| Compound | Case | Method | Remark | ¹⁷O C_Q [MHz] |
|---|---|---|---|---|
| non-crystalline InGaZnO4 formed by cooling at 270 kelvin per picosecond | O atom (bonded to 2 In and 1 Ga; 2.87 Å from the defect) at an O vacancy holding one H (charge +1; as H on metal; the missing O was bonded to 1 In, 1 Ga and 1 Zn; nearest metals Ga at 2.0 Å, In at 2.1 Å, Zn at 2.7 Å, In at 3.1 Å and Ga at 3.4 Å) | LAK on r2SCAN geometries | such values missed their lab check; a learned potential made the glass | 4.97 |